Simulation summary

DFT (r2SCAN) gives rhombohedral BiFeO3 [R3c] (+5.4% shear strain between [1-100] and [11-20]) a net magnetic moment of 0.00 μB per atom. In the lab, BiFeO3 (perovskite) shows a saturation moment per atom of 0.01 μB (in a saturating field, 5 K, weak ferromagnetism of canted antiferromagnet, epitaxial film, SQUID magnetometry).
SevenNet-0 (machine-learned potential) predicts that Be3ZnS2Te2 [P3m1] has a volume of 20.1 Å³ per atom.